crystal; symmetry; system; theory; atomic volume [Å3/atom]
FrO4Rb2Ta; I-42m, tetragonal; +2% (001) biaxial strain; r²SCAN+D3(BJ)-ATM; 24.0